DFT results

HfO2 [Pca21], vacancy of Hf, net spin 0 μB at charge -2 and 1 μB at charge -3, in a metastable form at charge -3; DFT-r2SCAN (remark: one charge is never the lowest (negative U)); generalized coordinate change ΔQ, charge states -2/-3: 5.75 amu^½ Å; maximum atomic displacement between charge states -2 and -3: 1.02 Å